Computed values

At the r2SCAN level, ScBeB (P63/mmc) shows a magnetic moment per atom of 0.00 μ_B/atom.
At the r2SCAN level, CaMgAu4 (F-43m) shows a mass per unit volume of 11.71 g cm⁻³, an energy relative to competing phases of 138 meV/atom, a cohesion energy of 3.39 eV/atom and an electronic DOS g(EF) of 0.49 per eV per atom.
At the r2SCAN+U level, LiBaAlV2Si3O12 (P21) shows a mass per unit volume of 3.91 g cm⁻³ and an energy relative to competing phases of 34 meV/atom.
At the r2SCAN level, SrAl2Ge2 (Pnma) shows a mass per unit volume of 4.17 g cm⁻³, a cohesion energy of 3.79 eV/atom and an electronic DOS g(EF) of 0.041 per eV per atom.
According to r2SCAN, Li5Sn2Bi (P4/nmm) has a shear modulus G of 20 GPa and an E of 50 GPa.
At the Boltzmann equation in r2SCAN level, La6IrO12 (R-3) (remark: without scattering by spins) shows a highest-to-lowest directional ratio of lattice thermal conductivity κl at 300 K obtained by solving the BTE with r2SCAN force constants of 1.26, a lattice contribution to the thermal conductivity along the least conducting axis at 300 K, calculated by solving the BTE with the r²SCAN functional of 3.71 W/m·K and a κl,avg (300 K, phonon BTE, r2SCAN) of 4.03 W/m·K.
At the r2SCAN, from the optical spectrum level, CaNd3Sc4Te8 (P63mc) shows a Drude plasma frequency of 1.94 eV.
According to HSE06, TlVTeO6 (Cc) (temperature: 300) has a lattice thermal conductivity (LTC) along the highest-LTC direction, HSE06-BTE, 300 K of 1.86 W/m·K, a mean lattice contribution to the thermal conductivity at 300 K with all elements monoisotopic (Boltzmann equation, HSE06) of 1.73 W/m·K, a four-phonon scattering fraction for heat-carrying phonons at 300 K (BTE, HSE06) of 13.5 %, a thermal-conductivity-weighted median phonon mean free path at 300 K from HSE06 BTE calculations of 4.5 nm, a HSE06 lattice thermal conductivity in the a direction at 300 K from the phonon BTE of 1.50 W/m·K and a phononic thermal conductivity κph parallel to the crystallographic b axis at 300 K from the BTE at the HSE06 level of 1.83 W/m·K.
According to linear response in r2SCAN, ZrAsTe (P4/nmm) (remark: relaxed again to a c axis 7% longer than its try's) has a λ of 0.27.
At the r2SCAN level, K2GeH3 (P3m1) shows a theoretical VBM–CBM gap of 0.00 eV.
According to r2SCAN+rVV10, Tl3HfS2 (R3m) has a mass per unit volume of 9.21 g cm⁻³, an energy relative to competing phases of 47 meV/atom, a cohesion energy of 4.18 eV/atom and an electronic DOS g(EF) of 0.56 per eV per atom.
At the r2SCAN+U level, BiMnTiO5 (Pbam) shows a mass per unit volume of 6.63 g cm⁻³.
At the HSE06 with spin-orbit coupling where it matters, over all directions level, antimony telluride iodide (SbTeI) (C2/m) (carriers: electrons) shows an effective mass of electrons of 0.30 m_0.
According to r2SCAN+rVV10, KTaSeS (P63mc) has a V/N of 20.9 Å³/atom.
At the HSE06 level, Bi2MnFeO6 (P1) (wavelength: 193) shows a n(193 nm, HSE06) of 2.59 and a Δn at 193 nm (HSE06 bands) of 0.188.
At the r2SCAN level, the Ba3HfTa2S9(10-10) surface (P63/mmc) shows an E_vac − E_VBM of 4.39 eV.
At the r2SCAN level, ordered AgGaTe0.5S1.5 (C2) shows a mass per unit volume of 5.10 g cm⁻³, an energy relative to competing phases of 25 meV/atom and a cohesion energy of 3.34 eV/atom.
According to r2SCAN, the ordered Sn0.25Ge0.75O2(001) surface (Immm) has a surface formation energy of 1.13 J/m2.
According to r2SCAN, stannite Cu2BeSnS4 has a mass per unit volume of 4.34 g cm⁻³, an energy relative to competing phases of 26 meV/atom and a cohesion energy of 3.93 eV/atom.
At the r2SCAN, from the optical spectrum level, NaLi2Zr3Se4S2 (Fddd) shows a Drude plasma frequency of 3.39 eV.
At the Boltzmann equation in PET-MAD, on a structure that the potential relaxed and DFT didn't level, LaZnAlP2O (R3m) (temperature: 300) shows a mean lattice thermal conductivity κL at 300 K (BTE, machine learning potential) of 8.82 W/m·K, a lattice thermal conductivity along the most conductive direction at 300 K from the Boltzmann transport equation with a machine-learned potential of 10.02 W/m·K, a phonon thermal conductivity κph in the direction where it is lowest, from the Boltzmann equation with an ML potential at 300 K of 6.43 W/m·K, a lattice thermal conductivity anisotropy ratio κ_max/κ_min at 300 K (BTE, machine-learned potential) of 1.56, an isotropic average of κl at 300 K in the absence of isotopic disorder (MLFF-based Boltzmann transport calculation) of 8.93 W/m·K and an average fractional linewidth Γ/ω at T = 300 K from the phonon BTE with an ML potential of 1.47 %.
At the r2SCAN+rVV10 level, a (101)-oriented surface of silver(I) cyanate (AgOCN) (P21/m) shows a surface formation energy of 0.39 J/m2.
At the r2SCAN+DMFT at 600 K with a fixed double counting level, L21 Co2MnSn (double counting: fixed, bands: r2scan, kelvin: 600) shows a relative change in resistivity for a tenfold reduction in the assumed scattering rate of 25 % and a κe(600 K) from paramagnetic DMFT of 9.3 W/m·K.
According to r2SCAN, the (310) surface of CoO2 (P42/mnm) has a surface formation energy of 1.57 J/m2.
According to strained cells' stresses (r2SCAN+rVV10), ordered W0.75Mo0.25Te0.5Se1.5 (R3m) (temperature: 600, bands: hse06, carriers: electrons, doping: 19) has a longitudinal modulus M passed to AMSET of 88 GPa.
According to r2SCAN, the (101) surface of Ni3P2 (C2/m) (no spin) has a surface formation energy of 0.84 J/m2.
According to HSE06, KZr2Ni2BiSb2 (P3m1) has a theoretical VBM–CBM gap of 0.20 eV.
According to r2SCAN, cubic dizirconium carbide (Fd-3m) has a mass per unit volume of 6.16 g cm⁻³, an energy relative to competing phases of -4 meV/atom, a cohesion energy of 7.06 eV/atom and an electronic DOS g(EF) of 0.29 per eV per atom.
According to r2SCAN+rVV10, CuCdGe3As5 (Cc) has a bulk modulus B0 of 70 GPa.
At the r2SCAN+rVV10 level, a (101)-oriented surface of magnesium ditelluride (MgTe2) (Pnnm) shows a surface formation energy of 0.36 J/m2.
According to r2SCAN, molybdenum dioxydifluoride (MoO2F2) (Cmcm) has a heat of formation of -2.42 eV/atom. Experiment gives MoO2F2 (phase not stated) a formation enthalpy of -1200 kJ/mol, or -2.487 eV/atom (298 K).
At the r2SCAN+D4 level, the 2H-molybdenum(IV) selenide(0001) surface shows a surface formation energy of 0.17 J/m2.